Simulation summary

crystal	symmetry	case	theory	average volume per atom [Å^3/atom]
Ca2TeF2	P-3m1, No. 164	-1% biaxial strain in the (11-20) plane	r2SCAN+SOC	20.6
Ca3Ag2Ga	P4/mmm, No. 123	-2% biaxial strain in the (100) plane	HSE06 hybrid DFT	25.3